Computed values

| Crystal | Symmetry | System | Theory | Remark | Result |
|---|---|---|---|---|---|
| Chevrel-phase NpMo6Se8 | - | - | MGGAC | - | largest local magnetic moment (spin contribution) 3.417 μB |
| triclinic IBr3 | P-1 | at 2 GPa | HSE06+D3 | - | calculated band gap 1.91 eV |
| rhombohedral Zr4VC3N2 | R-3m | - | PET-OMAD-S (machine-learned potential) | - | lowest zone-center optical phonon frequency (negative if imaginary) 112.5 cm^-1 |
| Cs2InH5 | P4/mmm | - | r2SCAN meta-GGA | - | harmonic mean of the directional hole effective masses 0.815 m_e |
| TaCo | Pm-3m | -3% biaxial strain in the (001) plane | SOGGA | not the ground state | mean in-plane stress σ_∥ (positive = tensile) 3.127 GPa |
| orthorhombic PbAg2GeO4 | I222 | - | r2SCAN meta-GGA | - | calculated density 7.829 g/cm³; mean nearest-neighbor separation 2.008 angstrom; a-axis length 5.946 angstrom; unit-cell edge length b 6.036 angstrom; lattice parameter c 6.614 angstrom; average of the 4 shortest interatomic distances from the Pb site 2.666 angstrom |
| CsPdO6Br | P312 | - | DFT (PBEsol) | without LO-TO splitting | highest Γ-point phonon frequency 647 cm^-1 |
| orthorhombic NbVO4 | Pmn21 | - | DFT (PBEsol) | - | calculated density 4.876 g/cm³; mean nearest-neighbor separation 1.916 angstrom; a-axis length 3.022 angstrom; unit-cell edge length b 9.709 angstrom; lattice parameter c 4.824 angstrom; average of the 6 shortest interatomic distances from the Nb site 2.003 angstrom |